Crystal; Space group; Method; Remark; ΔE_mix vs. R32 BaSb2B2O7 and R32 BaBi2B2O7 [meV/atom]
rhombohedral BaBiSbB2O7; No. 146; vdW-DF3-opt1; doubtful: it includes the strain energy of another functional's geometry; 0.888